crystal	symmetry	system	method	result
ordered CaTe₀.₅Se₀.₅	P4/mmm, tetragonal	-	LDA	volume 27.3 Å³/atom
ordered InSb₀.₅As₀.₅	P4̄m2, tetragonal	-	PBEsol	energy of mixing from InSb and InAs in the F-43m structure 20.81 meV/atom
Cs₂Ca₂BrCl₅	I4/mmm, tetragonal	-	PBE	transverse speed of sound in a polycrystal 2.085 km/s; elastic Debye temperature 213.9 K
IrCo2Ni3Al6	I4/mmm	neutral Al vacancy (14-fold site), 24-atom cell, from the pure elements	SevenNet-0 (machine-learned potential)	defect formation energy 2.29 eV